O vacancy with added 2 H near the interface of nitrided SiO2 on the polar faces of 4H-SiC, 0.9 Å into the amorphous SiO2 from interface 1, the Si face, (0001), of 4H-SiC against nitrided SiO2 | HISS (remark: one site in one model; not checked against measurements) | reaction energy ΔE for passivation with H2 molecules as the atom reservoir (ΔE < 0 if exothermic, EF at midgap in 4H-SiC) -1.37 eV
an O vacancy with added 2 H near the interface of amorphous HfO2 on amorphous InGaZn4O7, 1.8 Å into the amorphous InGaZn4O7 from interface 1 | hybrid DFT (HSE06) (remark: one site in one model; a lower structure may be missing; the passivant doesn't stay bonded at the defect; not checked against measurements) | reaction energy of passivation with H2 as the atomic reservoir, EF at midgap of amorphous InGaZn4O7 (negative if exothermic) -3.53 eV
an O vacancy with added 2 H near the interface of amorphous Al2O3 on bixbyite In2O3(001), 2.4 Å into the bixbyite In2O3 from interface 1 | DFT (r2SCAN) (remark: one site in one model; the passivant doesn't stay bonded at the defect; a nearby site is lower; a lower state of another sort isn't counted; its depth differs with its charge; not checked against measurements) | defect passivation energy for atom exchange with H2 molecules at a mid-gap Fermi level in bixbyite-type In2O3 (negative when exothermic) -1.51 eV
O vacancy with added 2 H near the interface of amorphous SiO2 on amorphous InGaZnO4 (model 2), 0.5 Å into the a-InGaZnO4 from interface 1 | DFT (r2SCAN) (remark: one site in one model; includes a wider rearrangement of the stack; a lower structure may be missing; the passivant doesn't stay bonded at the defect; a nearby site is lower; a lower state of another sort isn't counted; an unsure charge correction; not checked against measurements) | reaction energy of passivation with H2 as the atomic reservoir, EF at midgap of amorphous InGaZnO4 (negative if exothermic) -2.43 eV
V_O with added H near the a-Al2O3/a-InGaZnO4 interface, 0.7 Å into the a-InGaZnO4 from interface 2 | hybrid DFT (HSE06) (remark: one site in one model; a lower structure may be missing; the passivant doesn't stay bonded at the defect; an unsure charge correction; not checked against measurements) | reaction energy of passivation with H2 as the atomic reservoir, EF at midgap of amorphous InGaZnO4 (negative if exothermic) -2.02 eV
an O vacancy with added 2 H near the interface of amorphous Al2O3 on amorphous InGaZn4O7, 2.2 Å into the amorphous InGaZn4O7 from interface 1 | hybrid DFT (HSE06) (remark: one site in one model; a lower structure may be missing; the passivant doesn't stay bonded at the defect; includes a wider rearrangement of the stack; not checked against measurements) | reaction energy of passivation with H2 as the atomic reservoir, EF at midgap of amorphous InGaZn4O7 (negative if exothermic) -2.45 eV
Ga dangling bond (backed by three N) with added H near the interface of SiO2 on GaN(1-100), at a depth of 0.6 Å in the GaN from interface 1 | DFT (r2SCAN) (remark: one site in one model; a lower structure may be missing; the passivant doesn't stay bonded at the defect; the defect moves or rebonds away from this site; not checked against measurements) | passivation reaction energy relative to H2 molecules, with the Fermi level at GaN midgap (negative if exothermic) -0.04 eV
Al on Ga's site with added H near the interface of amorphous HfO2 on amorphous InGa3Zn2O8, 1.1 Å into the amorphous InGa3Zn2O8 from interface 1 | DFT (r2SCAN) (remark: one site in one model; not checked against measurements) | reaction energy of passivation with H2 as the atomic reservoir, EF at midgap of amorphous InGa3Zn2O8 (negative if exothermic) -1.77 eV
V_O with added H near the a-Al2O3/a-InGa3Zn2O8 interface, 0.3 Å into the a-InGa3Zn2O8 from interface 1 | hybrid DFT (HSE06) (remark: one site in one model; includes a wider rearrangement of the stack; a lower structure may be missing; the passivant doesn't stay bonded at the defect; its depth differs with its charge; not checked against measurements) | reaction energy of passivation with H2 as the atomic reservoir, EF at midgap of amorphous InGa3Zn2O8 (negative if exothermic) -1.64 eV
Si dangling bond (back-bonded to one Ge, one O and one Si) with added H near the interface between HfO2/SiO2 and Si0.5Ge0.5(001) strained to the Si lattice, d = 0.4 Å from interface 4 into Si0.5Ge0.5, lower Si0.5Ge0.5(001)/SiO2 interface | HISS (remark: one site in one model; a lower structure may be missing; the same calculation in HSE06 missed its lab check) | passivation reaction energy relative to H2 molecules, with the Fermi level at Si0.5Ge0.5 midgap (negative if exothermic) -1.45 eV
substitutional Si on an In site with added H near the amorphous HfO2/amorphous In2O3 interface, 3.1 Å into the a-In2O3 from interface 1 | hybrid DFT (HSE06) (remark: one site in one model; includes a wider rearrangement of the stack; not checked against measurements) | reaction energy of passivation with H2 as the atomic reservoir, EF at midgap of amorphous In2O3 (negative if exothermic) -2.33 eV
V_O with added H near the a-HfO2/a-In3GaZn2O8 interface, 1.2 Å into the a-In3GaZn2O8 from interface 1 | HISS (remark: one site in one model; the defect moves or rebonds away from this site; a lower structure may be missing; the passivant doesn't stay bonded at the defect; not checked against measurements) | reaction energy of passivation with H2 as the atomic reservoir, EF at midgap of amorphous In3GaZn2O8 (negative if exothermic) 0.26 eV
O dangling bond (backed by one Si) with added H near the interface of SiO2 on Si0.75Ge0.25(001) strained to Si, 5.4 Å into the a-SiO2 from interface 1 | hybrid DFT (HSE06) (remark: one site in one model; a lower structure may be missing; this method missed its lab check) | passivation reaction energy relative to H2 molecules, with the Fermi level at Si0.75Ge0.25 midgap (negative if exothermic) -2.30 eV
Ge dangling bond with two Ge back bonds and one O back bond near the Ge(001)/Al2O3 interface after H addition, 0.2 Å from the bottom Al2O3/Ge(001) interface (interface 2), on the Ge side | DFT (r2SCAN) (remark: one site in one model; a lower structure may be missing; not checked against measurements) | passivation reaction energy referenced to molecular H2 (EF at Ge mid-gap, negative = exothermic) -0.38 eV
a regular Si-Si bond with added H near the interface of Si4O5N2 on Si(001), 1.0 Å into the Si from interface 1 | HISS (remark: one site in one model; the passivant doesn't stay bonded at the defect; not checked against measurements) | passivation reaction energy referenced to molecular H2 (EF at Si mid-gap, negative = exothermic) 0.28 eV
N vacancy complexed with added hydrogen near the interface of a Si3N4 film with its Si(001) substrate, d_int = 0.1 Å (in Si, from interface #1) | DFT (r2SCAN) (remark: one site in one model; includes a wider rearrangement of the stack; not checked against measurements) | passivation reaction energy referenced to molecular H2 (EF at Si mid-gap, negative = exothermic) -1.15 eV
a Si dangling bond (backed by three O) with added H near the interface of nitrided SiO2 on Si(110), 6.1 Å into the amorphous SiO2 from interface 1 | HISS (remark: one site in one model; a lower structure may be missing; the same calculation in HSE06 missed its lab check) | passivation reaction energy referenced to molecular H2 (EF at Si mid-gap, negative = exothermic) -2.02 eV